First-principles data

Ba2ZnZrTe5 (No. 36) by r2SCAN+rVV10 => electron band mass 0.49 mₑ
K3CuF6 (P21/c) by r²SCAN => density of states effective mass for electrons 34 mₑ, effective density of states at the conduction band edge at 300 K 4.9e+21 cm^-3, CB1–CB2 separation within the CBM spin channel 0.00 eV, DOS effective mass m*_DOS (holes) 39 mₑ, effective valence band density of states (300 K) 6.2e+21 cm^-3, splitting between the top valence band and the next same-spin band 0.00 eV